Computed values

formula & space group & theory & result \\
\hline
Sb3Te5 & C2/m & r2SCAN+rVV10 & volume 33.0 A^3/atom \\
Na3CoO(CO3)2 & P-1 & r2SCAN+U & site magnetic moment (max.) 2.64 μB; saturation magnetisation μ_0M_s 0.00 T; energetic preference for ferromagnetism over the lowest-lying alternative ordering -5 meV per magnetic atom \\